Computed values

monoclinic HfO2 (space group P2_1/c, monoclinic), H at an interstitial site paired with Sc substituting for Hf (H_i–Sc_Hf), minimum-energy configuration at every charge state; DD-r²SCAN (remark: not checked against measurements); relaxation volume (charge +1, Fermi level at the valence band top): 0.5 Å³; relaxation volume (charge +1, Fermi level at the conduction band bottom): 1.7 Å³
amorphous In-Ga-Zn oxide (In:Ga:Zn = 5:1:6), In atom (bonded to 6 O at 2.13 to 2.36 Å), defect-free, quenched sample 7; r²SCAN with semicore states (remark: such values missed their lab check, which had only other elements; a learned potential made the glass); quadrupole coupling C_Q of ¹¹⁵In: 229 MHz
β-Si3N4 (space group P6_3/m, hexagonal), Ag at an interstitial site (Ag_i), charge 0, spin 1/2, about C3h symmetry, nucleus: N with 3 Si at 1.73 to 1.74 Å, 5.23 Å from the atom with the most spin, mean of 3 alike; HSE06; principal ¹⁴N hyperfine value (smallest in size): 1.08 MHz; principal ¹⁴N hyperfine value (middle in size): 1.11 MHz; principal ¹⁴N hyperfine value (largest in size): 1.33 MHz; core-polarization part of the isotropic ¹⁴N hyperfine coupling: -0.01 MHz
zinc-blende GaP, Ga-site vacancy paired with Si substituting for Ga (V_Ga–Si_Ga), q = -2, point group Cs; PBEsol at r²SCAN's lattice; mean distance from Si to 4 P neighbours (for the defect's Si, 64-site cell, one k-point): 2.292 Å
α-cristobalite SiO2 cut along the (101) plane and hydroxylated to 4.9 Q³ Si–OH groups per nm², etch step (*O)3SiF + HF(g) + H2O(g) → (*O)2SiF2 + *OH + H2O(g) (HF breaking the Si-O back bond, with H2O as the proton's relay; biaxially strained by -4%), simulation box with 1.50 nm² in-plane area; HSE06-D3(BJ)//r²SCAN+rVV10 with a CCSD(T) cluster correction (remark: not checked against measurements); co-adsorption energy of both molecules before reaction (negative if bound): -1.10 eV; reaction energy (from the separated reactants to the separated products): 0.31 eV; reaction energy (from the separated reactants to the adsorbed products, before desorption): -0.01 eV
CoSi (space group P213), randomly placed interstitial C atoms, 6.2 per 100 lattice sites, begun with parallel moments; r²SCAN on PBEsol geometries (remark: the interstitials may not be on their most stable site; a cell changed shape, which a film might not allow; not fully relaxed; this functional tends to overestimate metals' moments); mean size of an atom's magnetic moment: 0.03 μB; largest size of an atom's magnetic moment: 0.76 μB
reaction Al(C2H5)2(hfac)* → Al(C2H5)2* + hfac* on Al/Cu-terminated θ-CuAl2(101), hfac: hexafluoroacetylacetonate; optB88-vdW//rev-vdW-DF2 (remark: the same calculation in rev-vdW-DF2 missed its lab check; the path may rise further; only an estimate, as no saddle converged); activation barrier from the adsorbed reactant: 0.99 eV; energy of the transition state relative to the gas-phase reactant: -1.07 eV
aqueous-phase germanium–silicon bond oxidation of Ge(OSiH3)2(SiH3)-SiH3 (a model cluster for SiGe covered by its native oxide) with H2O2 as the oxidant, stepwise oxidation mechanism, 3 additional explicit waters, etchant concentration 1 mol/L; r²SCAN-D4/SMD//B3LYP-D4 (remark: this method missed its lab check; ωB97M-V's barriers for Ge and SiGe are far above those from measured etch rates); Gibbs energy barrier at 25 °C (largest rise from the reactants or any minimum reached first): 73.8 kJ/mol; log10 of the Eyring rate per bond in s⁻¹ (25 °C, 1 mol/L of etchant): -0.1